When LaYAlGaO6 (R3) (-3% biaxial strain in the (0001) plane) is calculated with PBE0@PBE, the calculated band gap Eg is 7.56 eV.

We ran GFN1-xTB (tight binding) on CdZnGa4O8 (No. 216) ((110) in-plane biaxial strain of -1.2%) and found that its strain energy per atom is 1.497 meV per atom and its average in-plane stress (σxx + σyy)/2 (tensile > 0) is -1.709 GPa.

When GaAlAsSb (No. 6) is calculated with LAK, the CBM effective mass is 0.10 m_0.

We ran r2SCAN on HfZrTi2O8 (Pmmm) (+2% biaxial strain in the (001) plane) and found that its cell volume per atom is 12.0 Å^3/atom.

We ran PBEsol on NbPtNi (No. 44) and found that its mass per unit volume is 13.55 g/cm3, its nearest-neighbor distance averaged over all atoms is 2.672 Å, its lattice constant a is 2.767 Å, its lattice parameter b is 3.747 Å, its unit cell dimension c is 8.197 Å and its average nearest-neighbor distance at the 12-coordinate Nb site is 2.718 Å.

When 24R-SiC (No. 160) (uniaxially strained by -1.2% along [1-100]) is calculated with PBE, the strain energy per atom is 2.208 meV per atom and the uniaxial normal stress (compression negative) is -5.560 GPa.

We ran LAK on SnGeSi4 (No. 156) and found that its CBM effective mass is 0.31 m_0.

When ordered In0.5Ga0.5Sb (No. 156) is calculated with PBE, the E_f is -0.10 eV per atom.